r²SCAN+rVV10 predicts that a Mg atom (in C5H5Mg; bonded to 5 C, and to 3 O of the surface) of the adsorbed product of the step O-H* + MgCp2 → O-Mg(C5H5)* + CpH on hydroxylated monoclinic HfO2(001), with 7.6 bridging OH per nm² (coverage 0.95 per nm²) (remark: the product may have lower forms) has a shortest Mg-C bond distance of 2.34 Å, a longest Mg–C bond of 2.40 Å, a length of the shortest bond from magnesium to surface oxygen of 2.00 Å, a maximum Mg–O bond distance to the substrate of 2.03 Å and a z − z(top heavy atom of the adsorbate-free surface) of 0.9 Å.